Pr2CdZn2 (space group Immm) | GGA-PBE | crystallographic density Dx 6.96 g/cm3 | density of states at the Fermi level 1.34 per eV per atom
thoreaulite (SnTa2O6), gap: G0W0, wavelength: 589, thickness: 500 | r2SCAN+rVV10 with independent particles and G0W0's gap, where absorption reaches 1 per μm (remark: by direct transitions alone, 0.10 eV above the indirect gap) | optical absorption edge taken at α = 1 μm⁻¹ 3.81 eV
ThScSb (space group I4/mmm) | r²SCAN | magnetic moment per atom 0.00 Bohr magnetons per atom
Ba2PdTeO6 (space group Fm-3m) | HSE | calculated energy gap 1.37 eV
CrV(BO3)2 (space group R-3) | r²SCAN | magnetic moment per atom 0.50 Bohr magnetons per atom
Tl3Zn2F7 (space group I4/mmm) | r²SCAN | average volume per atom 15.6 A^3/atom
BaMn(CO3)2 (space group R-3m) | r2SCAN+U | crystallographic density Dx 4.03 g/cm3 | energy relative to competing phases 18 meV per atom
LaBi2 (space group Cmcm) | r2SCAN+rVV10 | average volume per atom 31.9 A^3/atom
MnAs8Te (space group P21/m) | r²SCAN | average volume per atom 25.6 A^3/atom
Y2MnIrO6 (space group P21/c) | r²SCAN | calculated energy gap 0.72 eV
Na2CdH4 (space group Ama2), element: H | r²SCAN | mean binding energy of hydrogen in the compound 0.21 eV per atom | volume change upon hydrogen uptake relative to the hydrogen-free structure 15.7 % | E_hull of the fully H-depleted phase (that phase excluded from the hull) 51 meV per atom | abs(ΔV/V_empty) on insertion of its H 15.7 % | mean hydrogen binding energy 0.21 eV
CuMn2O4 (space group Imma) | r²SCAN | largest atomic magnetic moment 3.28 Bohr magnetons | magnetic polarization J 0.00 T | energy change from FM to the most stable non-FM ordering -12 meV per magnetic atom